(101) surface of α-cristobalite SiO2 with 4.9 Q³ silanols/nm², band of the antisymmetric Hf-Cl stretch of Cl bonded to Hf (mixed with the torsion of OH bonded to Si; one mode per cell) at the reacting site before the step O-HfCl3* + N2H4 → O-HfCl2(NHNH2)* + HCl (earlier: HfCl4 binds at O-H and loses Cl as HCl), A_cell = 1.6 nm² by rev-vdW-DF2 (remark: not checked against measurements; less sure, as it couples to atoms that were held) -> IR intensity per cell with the field normal to the surface 3.6 km/mol
Si(100)-(2×1)-H phase with all dimers doubly occupied as H–Si–Si–H, band of the rock of CH3 bonded to C (mixed with the C-C stretch of CH3 bonded to C; rock of CH3 bonded to N; the 2nd highest in wavenumber of 4 such; 4 modes per cell) at the reacting site after the step Si-H* + Hf(NEtMe)4 → Si-Hf(NEtMe)3* + HNEtMe, A_cell = 1.2 nm² by PBEsol (remark: not checked against measurements; the product may have lower forms) -> IR intensity per cell with the field normal to the surface 1.8 km/mol
β-Si3N4(10-10) functionalized with NH2 at 4.5/nm² and NH at 4.5/nm², band of the bend of NH bonded to two Si (mixed with the antisymmetric Si-N stretch of NH bonded to two Si; 6 modes per cell), A_cell = 1.3 nm² by PBEsol (remark: not checked against measurements; rough, from few k-points) -> total in-plane IR intensity per cell (both components added) 1300 km/mol